First-principles data

compound, system, method, remark, "binding energy of the Ru 3d5/2 photoemission line (zero at the Fermi level, calibrated using one measured line) [eV]", Ru 3d5/2 core-level shift with respect to the substrate line [eV], initial-state contribution to the Ru 3d5/2 core-level shift relative to the substrate peak [eV], final-state component of the Ru 3d5/2 CLS (referenced to the substrate line) [eV]
adsorbate-free Ru(0001), "surface Ru atom (bonded to 9 Ru, and to Ga of the adsorbate; level with the adsorbate-free surface's top heavy atom; one of 3 alike) beside the adsorbed product of the step GaMe3 → GaMe2* + Me*, 0.99 nm⁻² coverage", r²SCAN ΔSCF on r²SCAN+rVV10 geometries, "its lab check passed, but had no case like this; the product may have lower forms", 279.66, -0.33, -0.28, -0.05